We ran r²SCAN+SOC on CB electrons in BiTa3O9 (space group P21/m, #11) and found that its thermopower S with 1e+18 carriers/cm³ at room temperature is -636 μV/K, its thermopower S with 1e+19 carriers/cm³ at room temperature is -439 μV/K, its thermopower S with 1e+20 carriers/cm³ at room temperature is -254 μV/K and its thermopower S with 1e+21 carriers/cm³ at room temperature is -111 μV/K.
We ran r2SCAN meta-GGA on PdP2O7 (space group P21/c) (at 600 K) and found that its lattice thermal conductivity κ_L is 3.3 W/m·K, its isotope-pure lattice thermal conductivity (LTC) is 3.3 W/m·K, its lattice thermal conductivity at a grain size of 100 nm is 2.6 W/m·K, its lattice component of thermal diffusivity is 1.1 mm²/s, its C_V per unit volume is 2.93 MJ/(m³ K) and its heat-capacity-weighted mean anharmonic linewidth relative to frequency (%) is 3.1.
When HoCoSi2 (space group Cmcm, #63) is calculated with r2SCAN meta-GGA, the dω_max/dP is 6.0 cm-1/GPa, the Grueneisen coefficient of the highest-lying vibrational mode is 1.86, the minimum mode Grüneisen parameter for frequencies at or above 50 cm-1 is 0.7 and the bulk modulus B is 135 GPa.
When PrTeCl (space group P4/nmm, #129) is calculated with r²SCAN+rVV10, the ω_max is 270 cm⁻¹, the average phonon frequency ⟨ω⟩ is 132 cm⁻¹, the Θ_D from the first moment of the phonon DOS is 253 K, the maximum phonon gap width Δω_max is 0 cm⁻¹, the zero-point vibrational energy is 24.6 meV/atom and the heat capacity per unit mass at constant volume and 298 K is 0.237 J g⁻¹ K⁻¹.
We ran r²SCAN+rVV10 on CaCl2·2H2O (space group Pbcn, #60) and found that its vibrational free energy F_vib at T = 50 K is 159 meV/atom, its vibrational free energy F_vib at T = 100 K is 156 meV/atom, its vibrational free energy F_vib at T = 200 K is 144 meV/atom, its vibrational free energy F_vib at T = 298 K is 125 meV/atom, its vibrational free energy F_vib at T = 600 K is 37 meV/atom and its vibrational free energy F_vib at T = 1000 K is -126 meV/atom.
We ran r²SCAN and r²SCAN+rVV10 on C10H8O6Zn (space group C2/c, #15) and found that its highest longitudinal-optic (LO) polar mode frequency is 3208 cm⁻¹.
We ran r2SCAN meta-GGA on Hf3N4 (space group C2/m) (at 600 K) and found that its intragrain lattice thermal conductivity along a for a grain size of 100 nm is 3.5 W/m·K, its lattice thermal conductivity κ_L of an individual 100 nm crystallite along the b axis is 6.4 W/m·K and its intragrain lattice thermal conductivity along c for a grain size of 100 nm is 4.0 W/m·K.
When MgTiIrAl (space group F-43m, #216) is calculated with r2SCAN meta-GGA (remark: signs depend on the cell's orientation), the SHG coefficient d14 is 47.8 pm/V.
We ran r²SCAN+rVV10 and r²SCAN on ordered Mg0.2Cd0.8Te (space group I-4m2, #119) and found that its α_e is 0.365, its binding energy of the electron polaron is 8.1 meV, its effective mass of the electron polaron is 0.12 m_e, its Fröhlich α (holes) is 0.780, its E_bind of the hole polaron is 17 meV and its mean longitudinal optical phonon energy is 22 meV.
We ran r2SCAN meta-GGA on wurtzite Ge0.5Si0.5 (space group P63mc, #186) and found that its ΔE_f is 0.03 eV atom⁻¹.
When p-type conduction in AuAsO4 (space group C2/c, #15) is calculated with HSE06+SOC, the peak τ-scaled power factor σS²/τ at room temperature is 15 ×10¹⁰ W/(m K² s), the peak τ-scaled power factor σS²/τ at 600 K is 20 ×10¹⁰ W/(m K² s) and the peak τ-scaled power factor σS²/τ at 900 K is 20 ×10¹⁰ W/(m K² s).
When Sr2ZnMnO2S2 (space group P3m1, #156) (300 K) is calculated with r2SCAN meta-GGA, the κ_L,a is 5.6 W/m·K, the κ_lat (b axis) is 5.6 W/m·K and the lattice thermal conductivity along the c axis is 4.6 W/m·K.